Computed values

Within r2SCAN+U, monoclinic Ga2Ni7O10 (space group Cm) is found to have a shear modulus of 98 GPa and an elastic modulus (E) of 253 GPa.
Within r²SCAN, Ba3Ni17Ga10 (space group P-3m1) is found to have a shear modulus of 38 GPa and an elastic modulus (E) of 101 GPa.
cubic BLaLiPd6 (space group F-43m) was studied in GGA-PBEsol, where its shear modulus equals 50 GPa and its elastic modulus (E) equals 134 GPa.
Within r²SCAN, cubic AgAsS3Sr (space group P213) is found to have a shear modulus of 8 GPa and an elastic modulus (E) of 22 GPa.